Simulation summary

According to r2SCAN meta-GGA, Al₃PTe₂ (space group I4/mmm, no. 139) has an elastic stiffness c44 of 10.00 GPa and a Poisson's ratio (Hill) of 0.224.

According to r2SCAN meta-GGA, Bi₂ZnF₈ (space group C2/m, no. 12) has a calculated VBM–CBM gap of 5.1 eV.

At the PET-OMAD-S+D3(BJ) (machine-learned potential) level, γ-InSe (space group R3m) (remark: without LO-TO splitting) shows a highest-frequency Γ mode without LO–TO splitting of 227 1/cm. Experiment gives it a highest zone-centre phonon of 225 cm⁻¹ (γ (3R), single crystal, A1 nonpolar mode, Raman scattering).

According to GW (G₀W₀@PBEsol), TlPF₆ (space group R-3m, no. 166) has a calculated VBM–CBM gap of 9.5 eV.

At the HSE06 hybrid DFT level, ordered Cd₀.₅Hg₀.₅S (space group R3m, no. 160) (at 3 GPa) shows a calculated VBM–CBM gap of 1.1 eV.

At the PET-OMat-S (machine-learned potential) level, MgZn4SeTe4 (space group R3m) (remark: without LO-TO splitting) shows a highest-frequency Γ mode without LO–TO splitting of 285 1/cm.

According to r2SCAN+D3(BJ)-ATM, Sc₂CuLiSe₄ (space group I-42m, no. 121) (sheared by +5.4% between the [100] and [001] axes) has a strain energy of 3.263 meV/atom and a shear component of the stress tensor of 0.789 GPa.

At the DFT (PBEsol) level, ZrBi₂PbO₆ (space group R3, no. 146) (remark: without LO-TO splitting) shows a highest-frequency Γ mode without LO–TO splitting of 588 1/cm.

At the r2SCAN+rVV10 level, Co7Ag (space group Fm-3m) shows an E_form of 0.2 eV per atom.

According to DFT (PBEsol), La₂Cs₂SSe₃ (space group P3m1, no. 156) has a calculated direct band gap of 2.366 eV.

According to DFT (PBEsol), ordered Hf₀.₅Ti₀.₅Ni₃ (space group P-6m2, no. 187) has a room-temperature resistivity of 22 μΩ-cm.

At the revM06 level, SnCaK₄Se₂Te₂ (space group Pm, no. 6) shows a calculated direct band gap of 3.205 eV.

At the PET-MAD-S 1.6 (machine-learned potential) level, InPt₂Sc (space group P4/mmm, no. 123) shows a lowest ω_opt(Γ) (< 0 if imaginary) of 78.31 1/cm.

According to HSE06 hybrid DFT, AlCoIrHf (space group F-43m, no. 216) has a lowest ω_opt(Γ) (< 0 if imaginary) of 163.5 1/cm.

According to r2SCAN+D3(BJ)-ATM+SOC, La₄PAsSb₂ (space group P2/m, no. 10) (remark: doubtful: it includes the strain energy of another functional's geometry) has an E_form of -1.7 eV per atom.

At the r2SCAN meta-GGA level, Zn₄CdSeTe₄ (space group R3m, no. 160) (under biaxial strain of +2.4% in the (10-10) plane, other dimensions fixed) shows a lowest ω_opt(Γ) (< 0 if imaginary) of 28.08 1/cm.